Computed values

Within LAK on r2SCAN geometries, Si-substituted GaSb (F-43m, Ga-site dopant fraction 6.25%, dopant concentration 1.1×10²¹ cm⁻³) (periodic array of neutral dopants, at the undoped r2SCAN+rVV10 lattice, no spin-orbit coupling) (remark: not checked against measurements; the sampled k-points may miss some valleys) is found to have a Fermi level above the conduction band edge (undoped host with as many electrons in jellium) of 0.566 eV.